OFR2 run on trigonal Ge4 Si1 Sn7 in P3m1 finished: DOS within ~0.4 eV of E_F = 0.109 states/eV per atom
PBEsol run on cubic Nb1 S1 Te1 in F4̄3m, lattice fixed to that of PtSTe finished: DOS within ~0.4 eV of E_F = 0.677 states/eV per atom, C11 = 14.90 GPa, C12 = 48.61 GPa, C44 = -14.51 GPa
PBEsol run on trigonal Ba1 Lu1 O8 P2 in P3̄m1, pressurized to 2 GPa finished: DOS within ~0.4 eV of E_F = 0.746 states/eV per atom
r²SCAN run on triclinic Ag1 Au5 In4 Sb4 in P1̄, ε_biax = +1.5% in the (100) plane, all other strains zero finished: DOS within ~0.4 eV of E_F = 0.378 states/eV per atom, E_strained − E_unstrained = 5.073 meV atom⁻¹, mean in-plane normal stress in the tension-positive convention = 2.120 GPa